Calculated properties

[r2SCAN on r2SCAN+rVV10 geometries] vacuum-separated Hf0.5Zr0.5O2 (001) slab containing 6 cation planes and constructed from the non-centrosymmetric orthorhombic structure (space group Pca2_1), polar axis c, Hf and Zr in alternate planes, 1×2 cell, with 2 × (OH⁻ added on the positive face and H⁺ added on the negative face), doped with 1 Ce for Hf per 53 Å² cell, dopants in the outermost cation layer at the polarization's positive face (remark: the same calculation in r2SCAN+rVV10 missed its lab check): segregation energy of Ce from the film's middle, negative if favorable = -0.812 eV per Ce